When the (010) surface of RbHgSbSe3 (P21/c) (ending in half a plane of Sb over 2 Se) is calculated with r2SCAN+rVV10, the mean in-plane tensile surface stress is -0.2 N/m. We ran r2SCAN+rVV10 on a (10$\bar{2}$)-oriented BaBi$_{2}$ surface (P2$_{1}$/m, No. 11) (terminated by Bi over BaBi) and found that its mean in-plane tensile surface stress is 0.6 N/m. When a (001)-oriented Fe$_{5}$Ga$_{2}$B$_{2}$ surface (Cmce, No. 64) (terminated by 2 Fe over B) is calculated with DFT-r2SCAN, the mean in-plane tensile surface stress is 0.8 N/m. When a (100)-oriented Ag(NH$_{3}$)Br surface (P2$_{1}$/m, No. 11) (terminated by Br over 2 H) is calculated with r2SCAN+rVV10, the mean in-plane tensile surface stress is 0.1 N/m. When the (100) surface of SrIrIn5 (P4/mmm) (ending in half a plane of In over SrIrIn2) is calculated with DFT-r2SCAN, the mean in-plane tensile surface stress is 0.9 N/m. We ran DFT-r2SCAN on a (010)-oriented Ba$_{3}$P$_{3}$N$_{7}$ surface (P2/c, No. 13) (terminated by 2 Ba over N) and found that its mean in-plane tensile surface stress is 0.9 N/m. We ran DFT-r2SCAN on a (102)-oriented BaLa$_{2}$CoS$_{5}$ surface (I4/mcm, No. 140) (terminated by La over S) and found that its mean in-plane tensile surface stress is 0.3 N/m. When a (001)-oriented Y$_{2}$Rh$_{2}$In$_{3}$ surface (C2/m, No. 12) (terminated by In over Y) is calculated with DFT-r2SCAN, the mean in-plane tensile surface stress is 1.0 N/m. We ran r2SCAN+rVV10 on a (101)-oriented BaS$_{3}$ surface (P$\bar{4}$2$_{1}$m, No. 113) (terminated by S over Ba) and found that its mean in-plane tensile surface stress is 0.5 N/m. We ran DFT-r2SCAN on a (101)-oriented eta-Ta$_{2}$N$_{3}$ surface (Pnma, No. 62) (terminated by N over N and N) and found that its mean in-plane tensile surface stress is -0.6 N/m. We ran DFT-r2SCAN on a (011)-oriented Ca$_{2}$MgNi$_{2}$ surface (Immm, No. 71) (terminated by a half-occupied layer of Mg over CaNi) and found that its mean in-plane tensile surface stress is 0.7 N/m. We ran DFT-r2SCAN on a (100)-oriented C15 LaRh$_{2}$ surface (terminated by a half-occupied layer of Rh over La) and found that its mean in-plane tensile surface stress is 2.2 N/m. We ran DFT-r2SCAN on a (100)-oriented Y$_{2}$Mo$_{3}$Si$_{4}$ surface (P2$_{1}$/c, No. 14) (terminated by Si over Y) and found that its mean in-plane tensile surface stress is 2.4 N/m. When a (10$\bar{1}$1)-oriented Co$_{3}$Si surface (P6$_{3}$/mmc, No. 194) (terminated by 2 Co over CoSi) is calculated with DFT-r2SCAN, the mean in-plane tensile surface stress is 1.9 N/m. We ran r2SCAN+rVV10 on a (100)-oriented CdSb$_{2}$ surface (I4$_{1}$22, No. 98) (terminated by a half-occupied layer of Cd over Sb) and found that its mean in-plane tensile surface stress is 0.2 N/m. We ran DFT-r2SCAN on a (010)-oriented Fe$_{3}$Co surface (Cmcm, No. 63) (terminated by Fe$_{3}$Co over Fe$_{3}$Co) and found that its mean in-plane tensile surface stress is 2.1 N/m. When a (001)-oriented Sr$_{2}$NiScPO$_{3}$ surface (P4/nmm, No. 129) (terminated by O over Sr) is calculated with DFT-r2SCAN, the mean in-plane tensile surface stress is 1.6 N/m. We ran DFT-r2SCAN on a (110)-oriented Sr$_{8}$Al$_{7}$ surface (P2$_{1}$3, No. 198) (terminated by Sr over Sr (out of SrAl), Sr, Al (out of SrAl) and 2 Al) and found that its mean in-plane tensile surface stress is 0.2 N/m. We ran DFT-r2SCAN on the (112) surface of SrMgIn3 (I-4m2) (ending in In over SrMgIn) and found that its mean in-plane tensile surface stress is 1.0 N/m. When a (010)-oriented CuC$_{4}$ONH$_{7}$Cl surface (C2/m, No. 12) (terminated by 2 H over Cl) is calculated with r2SCAN+rVV10, the mean in-plane tensile surface stress is 0.0 N/m. We ran DFT-r2SCAN on a (0001)-oriented V$_{3}$S$_{4}$ surface (P6$_{3}$/m, No. 176) (terminated by V$_{3}$S$_{4}$ over V$_{3}$S$_{4}$) and found that its mean in-plane tensile surface stress is 0.0 N/m. When a (111)-oriented TiNiIrPt surface (Pmmm, No. 47) (terminated by TiNiIrPt over TiNiIrPt) is calculated with DFT-r2SCAN, the mean in-plane tensile surface stress is 2.6 N/m. When a (100)-oriented LuNi$_{4}$Au surface (F$\bar{4}$3m, No. 216) (terminated by a half-occupied layer of Au over 2 Ni) is calculated with DFT-r2SCAN, the mean in-plane tensile surface stress is 1.3 N/m. We ran DFT-r2SCAN on a (001)-oriented surface of ZnNi$_{2}$O$_{3}$(O$_{2}$) (C2/m, No. 12) (terminated by NiO over O) and found that its mean in-plane tensile surface stress is 1.3 N/m. When the (10-11) surface of WRu3 (P63/mmc) (ending in WRu over 2 Ru) is calculated with DFT-r2SCAN, the mean in-plane tensile surface stress is 2.7 N/m. When a (010)-oriented Rb$_{2}$Ag(SCN)$_{3}$ surface (P2$_{1}$/c, No. 14) (terminated by Rb over N) is calculated with DFT-r2SCAN, the mean in-plane tensile surface stress is 0.0 N/m. When a (10$\bar{1}$1)-oriented Ru surface (P6$_{3}$/mmc, No. 194) (terminated by a half-occupied layer of Ru over Ru and Ru) is calculated with DFT-r2SCAN, the mean in-plane tensile surface stress is 2.9 N/m. We ran DFT-r2SCAN on a (11$\bar{2}$0)-oriented NaSr$_{3}$NbO$_{6}$ surface (R$\bar{3}$c, No. 167) (terminated by 2 Sr over 2 O) and found that its mean in-plane tensile surface stress is 0.5 N/m. When a (201)-oriented SrCa$_{3}$Te$_{4}$ surface (Cmmm, No. 65) (terminated by SrCa$_{3}$Te$_{4}$ over SrCa$_{3}$Te$_{4}$) is calculated with r2SCAN+rVV10, the mean in-plane tensile surface stress is 0.7 N/m. We ran DFT-r2SCAN on a (110)-oriented rocksalt HfN surface (Fm$\bar{3}$m, No. 225) (terminated by a half-occupied layer of HfN over HfN) and found that its mean in-plane tensile surface stress is 3.1 N/m. When a (201)-oriented BaAuSeF surface (Cmme, No. 67) (terminated by Ba over Se) is calculated with DFT-r2SCAN, the mean in-plane tensile surface stress is 0.0 N/m. We ran DFT-r2SCAN on a (001)-oriented NiPd$_{2}$ surface (I4/mmm, No. 139) (terminated by Pd over Ni) and found that its mean in-plane tensile surface stress is 2.3 N/m.